Calculated properties

According to r²SCAN+U, Co2AsO3Cl (Ama2) has a net magnetization of 0.00 Bohr magnetons per atom.
At the GGA-PBE level, Cs<sub>2</sub>CoMn<sub>2</sub>Se<sub>4</sub> (C222) shows a net magnetization of 0.00 Bohr magnetons per atom.
At the r²SCAN level, NaPdPtZn<sub>3</sub> (C222<sub>1</sub>) shows a net magnetization of 0.00 Bohr magnetons per atom.
At the r²SCAN level, Cu<sub>4</sub>GeO<sub>8</sub> (F-43m) shows a net magnetization of 0.00 Bohr magnetons per atom.